Calculations on ordered Rb<sub>0.5</sub>Li<sub>0.5</sub>N (Pmmm, No. 47) with r2SCAN meta-GGA yield a theoretical band gap of 0.00 eV.
Calculations on Cs<sub>2</sub>SrSiS<sub>4</sub> (I-42m, No. 121) with HSE06 hybrid DFT yield a theoretical band gap of 3.94 eV.